{"compound": "NiPd3S4", "space_group": "P42/m", "method": "HSE06+SOC", "intrinsic σ/τ along the a axis at 600 K [×10¹⁸ per Ω m s]": 0.00027, "intrinsic σ/τ along the a axis at 900 K [×10¹⁸ per Ω m s]": 0.016, "intrinsic c-axis conductivity normalised by the relaxation time τ at 600 K [×10¹⁸ per Ω m s]": 0.00012, "intrinsic c-axis conductivity normalised by the relaxation time τ at 900 K [×10¹⁸ per Ω m s]": 0.0070}
{"compound": "LaYCu2O2S2", "space_group": "P4mm, #99", "method": "r²SCAN+SOC", "undoped electrical conductivity over relaxation time at 900 K [×10¹⁸ per Ω m s]": 5.2e-05}
{"compound": "RuSbAs", "space_group": "Pmn21", "method": "HSE06+SOC", "undoped electrical conductivity over relaxation time at 300 K [×10¹⁸ per Ω m s]": 1.8e-06, "undoped electrical conductivity over relaxation time at 600 K [×10¹⁸ per Ω m s]": 0.0073, "undoped electrical conductivity over relaxation time at 900 K [×10¹⁸ per Ω m s]": 0.16}
{"compound": "Ba2SrBN3", "space_group": "P4/mmm, #123", "method": "HSE06+SOC", "intrinsic σ/τ along the a axis at 900 K [×10¹⁸ per Ω m s]": 0.00016, "intrinsic c-axis conductivity normalised by the relaxation time τ at 900 K [×10¹⁸ per Ω m s]": 0.00013}
{"compound": "In2WO6", "space_group": "P42/mnm, #136", "method": "r²SCAN+SOC", "intrinsic σ/τ along the a axis at 900 K [×10¹⁸ per Ω m s]": 1.5e-05, "intrinsic c-axis conductivity normalised by the relaxation time τ at 900 K [×10¹⁸ per Ω m s]": 3.2e-05}
{"compound": "ordered Cd0.2Zn0.8Te", "space_group": "P3m1, #156", "method": "HSE06+SOC", "intrinsic c-axis conductivity normalised by the relaxation time τ at 900 K [×10¹⁸ per Ω m s]": 7.7e-05}
{"compound": "CsPbBr3", "space_group": "P4/mbm", "method": "HSE06+SOC", "undoped electrical conductivity over relaxation time at 600 K [×10¹⁸ per Ω m s]": 3.9e-06}
{"compound": "Ba2GeP2", "space_group": "P21/c, #14", "method": "r²SCAN+SOC", "remark": "The undoped crystal's own electrons and holes change the coefficient by 10 μV/K or more up to 10¹⁸ per cm³ at 600 K and up to 10¹⁹ at 900 K, and the second set's often at heavier doping and lower temperature too. Those values, of which some even have their sign reversed, hang on the gap, and on giving electrons and holes the same relaxation time. r2SCAN usually makes a gap too narrow. HSE06 gives these bands a gap of 0.94 eV", "ratio of electrical conductivity to relaxation time along the highest-conductivity axis at 300 K without doping [×10¹⁸ per Ω m s]": 6.1e-06, "relaxation-time-normalized conductivity at 300 K (undoped, second-highest principal value) [×10¹⁸ per Ω m s]": 3.6e-06}
{"compound": "PbO2 (lead(IV) oxide)", "space_group": "C2/m, #12", "method": "HSE06+SOC", "ratio of electrical conductivity to relaxation time along the highest-conductivity axis at 600 K without doping [×10¹⁸ per Ω m s]": 0.0090, "ratio of electrical conductivity to relaxation time along the highest-conductivity axis at 900 K without doping [×10¹⁸ per Ω m s]": 0.20, "relaxation-time-normalized conductivity at 600 K (undoped, second-highest principal value) [×10¹⁸ per Ω m s]": 0.0080, "relaxation-time-normalized conductivity at 900 K (undoped, second-highest principal value) [×10¹⁸ per Ω m s]": 0.18, "lowest principal conductivity over scattering time at 600 K without doping [×10¹⁸ per Ω m s]": 0.0065, "lowest principal conductivity over scattering time at 900 K without doping [×10¹⁸ per Ω m s]": 0.15}
{"compound": "Hf2Ru3Sb2", "space_group": "R3m, #160", "method": "HSE06+SOC", "intrinsic σ/τ along the a axis at 600 K [×10¹⁸ per Ω m s]": 0.00081, "intrinsic σ/τ along the a axis at 900 K [×10¹⁸ per Ω m s]": 0.047, "intrinsic c-axis conductivity normalised by the relaxation time τ at 600 K [×10¹⁸ per Ω m s]": 0.00086, "intrinsic c-axis conductivity normalised by the relaxation time τ at 900 K [×10¹⁸ per Ω m s]": 0.045}
{"compound": "ordered Cd0.2Zn0.8S", "space_group": "P3m1, #156", "method": "r²SCAN+SOC", "intrinsic σ/τ along the a axis at 900 K [×10¹⁸ per Ω m s]": 2.4e-05, "intrinsic c-axis conductivity normalised by the relaxation time τ at 900 K [×10¹⁸ per Ω m s]": 3.9e-06}
{"compound": "Sr3Ti2O5F4", "space_group": "I4/mmm", "method": "r²SCAN+SOC", "intrinsic σ/τ along the a axis at 900 K [×10¹⁸ per Ω m s]": 5.4e-05}
{"compound": "Bi4In2S9", "space_group": "P-3c1", "method": "HSE06+SOC", "intrinsic c-axis conductivity normalised by the relaxation time τ at 600 K [×10¹⁸ per Ω m s]": 0.00051, "intrinsic c-axis conductivity normalised by the relaxation time τ at 900 K [×10¹⁸ per Ω m s]": 0.014}
{"compound": "CuMg14AlO16", "space_group": "Pmmm, #47", "method": "r²SCAN+SOC", "remark": "The undoped crystal's own electrons and holes change the coefficient by 10 μV/K or more up to 10¹⁸ per cm³ at 900 K, and the second set's often at heavier doping and lower temperature too. Those values hang on the gap, and on giving electrons and holes the same relaxation time. r2SCAN usually makes a gap too narrow. HSE06 gives these bands a gap of 2.64 eV", "undoped electrical conductivity over relaxation time at 600 K [×10¹⁸ per Ω m s]": 6.7e-05}
{"compound": "GeSi2S6", "space_group": "C2/c, #15", "method": "r²SCAN+SOC", "undoped electrical conductivity over relaxation time at 900 K [×10¹⁸ per Ω m s]": 1.7e-05}
{"compound": "Ti3AlC2", "space_group": "P63/mmc", "method": "HSE06+SOC", "intrinsic c-axis conductivity normalised by the relaxation time τ at 300 K [×10¹⁸ per Ω m s]": 65, "intrinsic c-axis conductivity normalised by the relaxation time τ at 600 K [×10¹⁸ per Ω m s]": 69, "intrinsic c-axis conductivity normalised by the relaxation time τ at 900 K [×10¹⁸ per Ω m s]": 75}
{"compound": "SrCa2PN", "space_group": "P4/mmm, #123", "method": "HSE06+SOC", "undoped electrical conductivity over relaxation time at 600 K [×10¹⁸ per Ω m s]": 3.7e-05, "undoped electrical conductivity over relaxation time at 900 K [×10¹⁸ per Ω m s]": 0.0031}
{"compound": "WSeS (tungsten sulfoselenide)", "space_group": "P-3m1, #164", "method": "HSE06+SOC", "undoped electrical conductivity over relaxation time at 600 K [×10¹⁸ per Ω m s]": 2e-05}
{"compound": "Ba6Te5Se", "space_group": "C2/m, #12", "method": "HSE06+SOC", "undoped electrical conductivity over relaxation time at 900 K [×10¹⁸ per Ω m s]": 2.4e-05}
{"compound": "SrYCuTe2S", "space_group": "Cmcm, #63", "method": "r²SCAN+SOC", "remark": "The undoped crystal's own electrons and holes change the coefficient by 10 μV/K or more up to 10¹⁸ per cm³ at 900 K, and the second set's often at heavier doping and lower temperature too. Those values hang on the gap, and on giving electrons and holes the same relaxation time. r2SCAN usually makes a gap too narrow. HSE06 gives these bands a gap of 1.04 eV", "intrinsic σ/τ along the a axis at 300 K [×10¹⁸ per Ω m s]": 2.4e-06, "relaxation-time-normalized electrical conductivity of the undoped crystal parallel to the b axis at 300 K [×10¹⁸ per Ω m s]": 1.2e-06, "intrinsic c-axis conductivity normalised by the relaxation time τ at 300 K [×10¹⁸ per Ω m s]": 7.1e-07}
{"compound": "BaAgNbS4", "space_group": "P21/m", "method": "r²SCAN+SOC", "ratio of electrical conductivity to relaxation time along the highest-conductivity axis at 900 K without doping [×10¹⁸ per Ω m s]": 6.4e-05, "relaxation-time-normalized conductivity at 900 K (undoped, second-highest principal value) [×10¹⁸ per Ω m s]": 5.3e-05, "lowest principal conductivity over scattering time at 900 K without doping [×10¹⁸ per Ω m s]": 3.6e-05}
{"compound": "SrAg6F8", "space_group": "R-3", "method": "r²SCAN+SOC", "remark": "The undoped crystal's own electrons and holes change the coefficient by 10 μV/K or more up to 10¹⁸ per cm³ at 600 K and up to 10¹⁹ at 900 K, and the second set's often at heavier doping and lower temperature too. Those values, of which some even have their sign reversed, hang on the gap, and on giving electrons and holes the same relaxation time. r2SCAN usually makes a gap too narrow. HSE06 gives these bands a gap of 2.39 eV; The holes are so heavy that they may hop rather than move in bands, which the calculation assumes", "undoped electrical conductivity over relaxation time at 600 K [×10¹⁸ per Ω m s]": 0.00035}
{"compound": "MgGa2Se2S2", "space_group": "R-3m, #166", "method": "r²SCAN+SOC", "undoped electrical conductivity over relaxation time at 900 K [×10¹⁸ per Ω m s]": 0.00012}
{"compound": "Sn2O(CN2) (tin(II) oxide carbodiimide)", "space_group": "Pccn, #56", "method": "HSE06+SOC", "undoped electrical conductivity over relaxation time at 900 K [×10¹⁸ per Ω m s]": 2.2e-05}
{"compound": "Bi3AsTe6", "space_group": "R3m", "method": "HSE06+SOC", "intrinsic c-axis conductivity normalised by the relaxation time τ at 300 K [×10¹⁸ per Ω m s]": 0.16, "intrinsic c-axis conductivity normalised by the relaxation time τ at 600 K [×10¹⁸ per Ω m s]": 0.66, "intrinsic c-axis conductivity normalised by the relaxation time τ at 900 K [×10¹⁸ per Ω m s]": 1.4}
{"compound": "CaP2", "space_group": "P21/c", "method": "r²SCAN+SOC", "remark": "The undoped crystal's own electrons and holes change the coefficient by 10 μV/K or more up to 10¹⁸ per cm³ at 900 K, and the second set's often at heavier doping and lower temperature too. Those values hang on the gap, and on giving electrons and holes the same relaxation time. r2SCAN usually makes a gap too narrow. HSE06 gives these bands a gap of 1.52 eV", "ratio of electrical conductivity to relaxation time along the highest-conductivity axis at 600 K without doping [×10¹⁸ per Ω m s]": 0.00028, "ratio of electrical conductivity to relaxation time along the highest-conductivity axis at 900 K without doping [×10¹⁸ per Ω m s]": 0.016, "relaxation-time-normalized conductivity at 600 K (undoped, second-highest principal value) [×10¹⁸ per Ω m s]": 0.00015, "relaxation-time-normalized conductivity at 900 K (undoped, second-highest principal value) [×10¹⁸ per Ω m s]": 0.0085, "lowest principal conductivity over scattering time at 600 K without doping [×10¹⁸ per Ω m s]": 0.00010, "lowest principal conductivity over scattering time at 900 K without doping [×10¹⁸ per Ω m s]": 0.0068}
{"compound": "Ba3Ta2S8", "space_group": "P2/m, #10", "method": "HSE06+SOC", "ratio of electrical conductivity to relaxation time along the highest-conductivity axis at 600 K without doping [×10¹⁸ per Ω m s]": 1e-05, "relaxation-time-normalized conductivity at 600 K (undoped, second-highest principal value) [×10¹⁸ per Ω m s]": 6e-06, "lowest principal conductivity over scattering time at 600 K without doping [×10¹⁸ per Ω m s]": 4.8e-06}
{"compound": "BiAsS3", "space_group": "Pnma, #62", "method": "HSE06+SOC", "undoped electrical conductivity over relaxation time at 600 K [×10¹⁸ per Ω m s]": 4.7e-05}
{"compound": "C2H6Ag2N12", "space_group": "C2/c", "method": "r²SCAN+SOC", "remark": "The undoped crystal's own electrons and holes change the coefficient by 10 μV/K or more up to 10¹⁸ per cm³ at 600 K and up to 10¹⁹ at 900 K, and the second set's often at heavier doping and lower temperature too. Those values hang on the gap, and on giving electrons and holes the same relaxation time. r2SCAN usually makes a gap too narrow. HSE06 gives these bands a gap of 1.70 eV", "undoped electrical conductivity over relaxation time at 600 K [×10¹⁸ per Ω m s]": 0.0044, "undoped electrical conductivity over relaxation time at 900 K [×10¹⁸ per Ω m s]": 0.075}
{"compound": "AgCuIn2Se4", "space_group": "I-4, #82", "method": "HSE06+SOC", "intrinsic σ/τ along the a axis at 600 K [×10¹⁸ per Ω m s]": 0.0023, "intrinsic σ/τ along the a axis at 900 K [×10¹⁸ per Ω m s]": 0.052, "intrinsic c-axis conductivity normalised by the relaxation time τ at 600 K [×10¹⁸ per Ω m s]": 0.0023, "intrinsic c-axis conductivity normalised by the relaxation time τ at 900 K [×10¹⁸ per Ω m s]": 0.050}
{"compound": "Cd3Zn2TeSe4", "space_group": "Imm2, #44", "method": "HSE06+SOC", "undoped electrical conductivity over relaxation time at 600 K [×10¹⁸ per Ω m s]": 3.3e-05}
{"compound": "ordered Sr0.5Ca1.5Si", "space_group": "Pmc21, #26", "method": "r²SCAN+SOC", "remark": "The undoped crystal's own electrons and holes change the coefficient by 10 μV/K or more up to 10¹⁸ per cm³ at 600 K and up to 10¹⁹ at 900 K, and the second set's often at heavier doping and lower temperature too. Those values, of which some even have their sign reversed, hang on the gap, and on giving electrons and holes the same relaxation time. r2SCAN usually makes a gap too narrow. HSE06 gives these bands a gap of 0.81 eV", "intrinsic c-axis conductivity normalised by the relaxation time τ at 300 K [×10¹⁸ per Ω m s]": 7.7e-06}